Calculated properties

Fe<sub>3</sub>O<sub>4</sub> (Fd-3m) was studied in PBEsol (remark: doubtful: the run may have ended in a false, metastable or unconverged electronic or spin state), where its formation enthalpy equals -1.21 eV per atom. In experiments on it, the formation enthalpy is -266.9 kcal/mol, or -1.6534 eV/atom (magnetite, 291 K).
Within SevenNet-0 (machine-learned potential), Ba3Y (P-6m2) is found to have a formation enthalpy of 0.12 eV per atom.
GaMg<sub>2</sub>AsN<sub>4</sub> (Pmn2<sub>1</sub>) was studied in LDA, where its formation enthalpy equals -0.87 eV per atom.
Within optB88-vdW, InAgMg<sub>2</sub>Se<sub>4</sub> (Cm) (remark: doubtful: it includes the strain energy of another functional's geometry) is found to have a formation enthalpy of -0.84 eV per atom.
VNaI<sub>3</sub> (P6<sub>3</sub>/mmc) was studied in r²SCAN (remark: not the ground state), where its formation enthalpy equals -1.08 eV per atom.
AgSrSCl (P4/nmm) was studied in LDA (remark: doubtful: it includes the strain energy of another functional's geometry), where its formation enthalpy equals -1.50 eV per atom.
Within MS-PBEl, ZnAg<sub>2</sub>SiSe<sub>4</sub> (I-4) is found to have a formation enthalpy of -0.33 eV per atom.
Within MACE-MPA-0 (machine-learned potential), SmGaSe2 (Pm) is found to have a formation enthalpy of -1.30 eV per atom.
Al<sub>3</sub>CuP<sub>2</sub>Se<sub>2</sub> (P-4m2) was studied in PBEsol, where its formation enthalpy equals -0.58 eV per atom.
CoAuK<sub>2</sub>O<sub>4</sub> (Pm) was studied in r²SCAN, where its formation enthalpy equals -1.19 eV per atom.
Within PBEsol, CsCdSb (P4/nmm) is found to have a formation enthalpy of -0.41 eV per atom.
Within r²SCAN, HgCdSTe (Cm) is found to have a formation enthalpy of -0.41 eV per atom.